Calculated properties

Calculations on a neutral Te-on-In antisite defect (site 1 of 2) in lanthanum yttrium indium telluride La₂YIn₃Te₆ [C2/m] (36 atoms per supercell, pure elements as reference) with r²SCAN+SOC (remark: doubtful: it includes the strain energy of another functional's geometry) yield an E_form of 1.08 eV.
Calculations on a neutral Se vacancy in copper gallium tin selenide CuGaSnSe₄ [I4̄] (35 atoms per supercell, pure elements as reference) with DFT (LDA) (remark: doubtful: it includes the strain energy of another functional's geometry) yield an E_form of 1.86 eV.
Calculations on a neutral In-on-Pd antisite (site 1 of 6) in Pd15AuIn4 [P4/mmm] (40-atom cell, from the pure elements) with r²SCAN+SOC (remark: doubtful: it includes the strain energy of another functional's geometry) yield an E_form of -1.55 eV.
With r²SCAN+rVV10, we obtain for a neutral vanadium vacancy in V-Ni compound VNi [P4/nmm] (32-site supercell, μ_Ni at the Ni-rich limit) an E_form of 2.75 eV.
Calculations on the neutral O self-interstitial in yttrium copper oxide YCuO₃ [Pnma] (40 atoms per supercell, pure elements as reference) with DFT-PBEsol yield an E_form of 1.56 eV.
With DFT-PBEsol, we obtain for a neutral O vacancy (site 1 of 5) in ZnTe₂V₂O₁₀ [P1̄] (30 atoms per supercell, pure elements as reference) an E_form of 3.66 eV.
Calculations on a neutral Co-on-Fe antisite defect (next to 4 B, 1 Co, 7 Fe and 3 Mn) in manganese iron cobalt boride MnFe₆CoB₄ [Cmm2] (36 atoms per supercell, pure elements as reference) with PET-OMat-S (machine-learned potential) yield an E_form of 0.07 eV.
Calculations on a neutral Te vacancy in AuTeH [P-1] (36-atom cell, from the pure elements) with rVV10 yield an E_form of 1.59 eV.